First-principles data

cubic Nb$_3$Se [Pm-3n] by vdW-DF3-opt1 -> enthalpy of formation -0.23 eV per atom
tetragonal KAuTe$_2$ [P4/mbm] by PBEsol -> enthalpy of formation -0.47 eV per atom
Ag2CdGeS2Se2 [Fmm2] by r2SCAN -> enthalpy of formation -0.41 eV per atom
monoclinic Ir$_2$P$_2$TeS [P2$_1$] by PBEsol -> enthalpy of formation -0.61 eV per atom
RuPdSi [F-43m] by SCAN -> enthalpy of formation -0.50 eV per atom
monoclinic GaSbTe$_3$ [P2$_1$/m] by r2SCAN -> enthalpy of formation -0.17 eV per atom
orthorhombic Rh$_2$CuIn$_3$ [Cmmm] by r2SCAN -> enthalpy of formation -0.32 eV per atom
orthorhombic ordered Ba$_{0.75}$Sr$_{0.25}$Sn$_2$ [Pmn2$_1$] by optB88-vdW (remark: doubtful: it includes the strain energy of another functional's geometry) -> enthalpy of formation -0.52 eV per atom